At the DFT (LDA) level, rhombohedral Ir3RhP4S4 (space group R3, no. 146) (remark: doubtful: it includes the strain energy of another functional's geometry) shows an enthalpy of mixing ΔH_mix from the P213 end members IrPS and RhPS of -0.125 meV/atom.